At the r2SCAN+rVV10 level, a surface Ge atom (bonded to 3 Ge, and to Cl of the adsorbate; 0.5 Å below the adsorbate-free surface's top heavy atom) beside reacted BCl3 (split into BCl2 (on Ge) and Cl (on Ge)) on bare Ge(100) in the p(2×2) buckled-dimer reconstruction (coverage 0.78 per nm²) (remark: other products may be lower) shows a shortest Ge–Ge bond of 2.46 Å, a longest Ge–Ge bond length of 2.52 Å and a Ge–Cl(ads) bond length of 2.20 Å.